crystal & case & theory & remark & Bader charge on Ir in the ground state [e] & net Bader charge of the core-ionized iridium atom, core-hole charge included [e] \\
\hline
Ir(111), with a quarter layer of O in fcc hollows (2×2) & surface Ir atom (bonded to 9 Ir, and to N of the adsorbate; 1.3 Å below the adsorbate-free surface's top heavy atom) beside intact adsorbed pyrrole, coverage 0.98 per nm² & r²SCAN on r²SCAN+rVV10 geometries & a bond of the surface opens & 0.16 & -0.01 \\